## wurtzite AlN(0001) capacitor with Ru(0001) electrodes under short-circuit boundary conditions, 16 cation planes thick, hcp Ru strained to fit the film, abrupt single-domain model, planes counted from the interface that the polarization points away from
r2SCAN+rVV10 results
remark: not checked against measurements
LDOS at E_F (cation plane 13): 2.5e-05 per eV per cation
LDOS at E_F (cation plane 14): 0.00036 per eV per cation
LDOS at E_F (cation plane 15): 0.0035 per eV per cation
LDOS at E_F (cation plane 16): 0.010 per eV per cation